Calculated properties

When orthorhombic Cd2MgSeTe2 in Imm2 is calculated with PET-OMAD-S (machine-learned potential), the lowest zone-center optical phonon frequency (negative if imaginary) is 34.23 cm-1, the mean phonon thermal conductivity κph at a temperature of 300 K is 3.672 W/m·K and the average lattice thermal conductivity of the isotopically pure crystal at room temperature is 3.732 W/m·K.